{"formula": "alpha-tantalum hemicarbide", "sg": "P-3m1, No. 164", "case": "(11-20) in-plane biaxial strain of +1.6%", "xc": "HSE06", "remark": "without LO-TO splitting", "highest-frequency Γ mode without LO–TO splitting [1/cm]": 681}
{"formula": "Sr2Ru4Si3Ge", "sg": "Amm2", "case": "at 2.5 GPa", "xc": "MACE-MPA-0 (machine-learned potential)", "remark": "without LO-TO splitting", "highest-frequency Γ mode without LO–TO splitting [1/cm]": 365}
{"formula": "TaZnRhAl", "sg": "F-43m", "xc": "HSE06", "heat of formation [eV atom⁻¹]": -0.43}
{"formula": "AcSBr", "sg": "P4/nmm, No. 129", "case": "-1.2% [001] uniaxial strain", "xc": "r2SCAN", "volume per atom [A^3/atom]": 31.9}
{"formula": "full-Heusler HfRh2Al", "xc": "LDA", "DOS near E_F (about ±0.2 eV) [states/eV per atom]": 0.754, "mean Fermi speed [10⁵ m/s]": 3.484}
{"formula": "LaZnPO", "sg": "R-3m", "case": "-4.5% uniaxial strain along [11-20]", "xc": "HSE06", "frequency of the lowest Γ-point optical mode (negative values denote imaginary frequencies) [1/cm]": 77.93}
{"formula": "GaAl2BAs4", "sg": "P3m1, No. 156", "xc": "PET-OMAD-S (machine-learned potential)", "G_VRH [GPa]": 40.22, "VRH Young's modulus [GPa]": 102.5, "elastic modulus C11 [GPa]": 127.0, "elastic modulus C12 [GPa]": 53.15, "elastic modulus C13 [GPa]": 36.29, "elastic modulus C33 [GPa]": 178.0}
{"formula": "SrPt6B2", "sg": "P6/mmm, No. 191", "xc": "r2SCAN", "volume per atom [A^3/atom]": 16.8}
{"formula": "LaTi2Ga4", "sg": "I4/mmm, No. 139", "xc": "PET-OMat-S (machine-learned potential)", "G_VRH [GPa]": 37.34, "VRH Young's modulus [GPa]": 97.31, "elastic modulus C11 [GPa]": 143.6, "elastic modulus C12 [GPa]": 58.06, "elastic modulus C13 [GPa]": 59.89, "elastic modulus C33 [GPa]": 105.6}
{"formula": "Au3Cu5", "sg": "Cmmm, No. 65", "case": "(001) in-plane biaxial strain of +1.2%", "xc": "HISS+SOC", "DOS near E_F (about ±0.2 eV) [states/eV per atom]": 0.202, "elastic strain energy [meV per atom]": 1.329, "half-trace of the in-plane stress tensor (compression negative) [GPa]": 1.319}
{"formula": "Co2Zn2Si", "sg": "P-3m1, No. 164", "xc": "LDA", "volume per atom [A^3/atom]": 12.3}
{"formula": "MgAs2", "sg": "I4122", "xc": "PET-MAD-S 1.6 (machine-learned potential)", "elastic modulus C44 [GPa]": 22.21, "ν (Hill average)": 0.285}
{"formula": "ordered Ga0.25In0.75Sb0.75As0.25", "sg": "Pmm2, No. 25", "xc": "PET-MAD-S 1.6 (machine-learned potential)", "frequency of the lowest Γ-point optical mode (negative values denote imaginary frequencies) [1/cm]": 44.22}
{"formula": "Ti3Ge", "sg": "Pm-3m, No. 221", "xc": "optPBE-vdW", "volume per atom [A^3/atom]": 16.2}
{"formula": "ScCu3", "sg": "P6_3/mmc, No. 194", "xc": "PBEsol", "volume per atom [A^3/atom]": 13.9}
{"formula": "Ti2VGe2Si4", "sg": "C222, No. 21", "xc": "r2SCAN", "DOS near E_F (about ±0.2 eV) [states/eV per atom]": 0.330}
{"formula": "cubic spinel germanium(IV) nitride", "case": "+1% [001] uniaxial strain", "xc": "PBEsol", "volume per atom [A^3/atom]": 10.0}
{"formula": "ordered Mg0.5Zn0.5S0.75Te0.25", "sg": "R3m, No. 160", "case": "(0001) in-plane biaxial strain of +1.5%", "xc": "SevenNet-l3i5 (machine-learned potential)", "elastic strain energy [meV per atom]": 2.939, "half-trace of the in-plane stress tensor (compression negative) [GPa]": 1.294}
{"formula": "Cu2SiO3", "sg": "Cmc2_1, No. 36", "case": "(100) in-plane biaxial strain of +1.6%", "xc": "PET-MAD-S 1.6+D3(BJ) (machine-learned potential)", "remark": "without LO-TO splitting", "highest-frequency Γ mode without LO–TO splitting [1/cm]": 1122}
{"formula": "Mg4Pt2GaSi", "sg": "P-6m2", "xc": "HSE06", "DOS near E_F (about ±0.2 eV) [states/eV per atom]": 0.138}
{"formula": "manganese(II) telluride (MnTe)", "sg": "Cmc2_1, No. 36", "case": "+1.6% [100] uniaxial strain", "xc": "PBE0-1/3", "net spin moment [μB per atom]": 0.00}
{"formula": "Ir5In", "sg": "P-62m, No. 189", "xc": "revTPSS", "calculated energy gap [eV]": 0.00}
{"formula": "RbCs2OCl", "sg": "P4/mbm, No. 127", "xc": "LDA", "volume per atom [A^3/atom]": 31.0}
{"formula": "ZnPSe", "sg": "Pmn21", "case": "on the lattice of CoPSe", "xc": "r2SCAN", "calculated energy gap [eV]": 0.00}